- CoNiPt2 [Pmmm], 3 + 3 superlattice: DFT (PBEsol) net spin moment 0.80 μ_B/atom
- Zr2WGe2 (zirconium tungsten germanide) [P4/mbm]: DFT (PBEsol) formation enthalpy -0.67 eV per atom